DFT results

formula, theory, closest atomic contact across the interface [angstrom], interfacial dipole [eV]
CaZnF₄(001) covered by radium(100), r²SCAN+rVV10, 2.61, -0.80
P42/n Nb3Si(110) on Pm-3m LaAlO3(110), r²SCAN+rVV10, 2.07, 0.93
monoclinic zirconia(11-1) covered by molybdenum digermanide (001), r²SCAN+rVV10, 2.02, 0.38
tin selenide (010) (Cmcm) covered by MgPd(110), r²SCAN+rVV10, 2.68, 0.20
zirconium silicate (110) covered by LiTl(110), r²SCAN+rVV10, 1.77, -0.66
neodymium orthoborate (011) covered by SrTl(111), r²SCAN+rVV10, 2.43, 1.72
hexagonal gallium nitride (11-20) covered by Nb₃Te(100), r²SCAN+rVV10, 1.96, -0.85
Fm-3m Rh(100) on F-43m ZnTe(100), r²SCAN+rVV10, 2.50, -0.77
distrontium silicide (001) covered by Zr₅Te₄(110), r²SCAN+rVV10, 2.73, 1.18
magnesium pyrovanadate (010) covered by titanium(0001), r²SCAN+rVV10, 1.90, -0.10
sodium bismuthate (0001) covered by La₁₀Si₈O₃(10-10), r²SCAN+rVV10, 2.17, -1.38
zinc phosphide (001) covered by zirconium nitride (100), r²SCAN+rVV10, 2.30, -0.77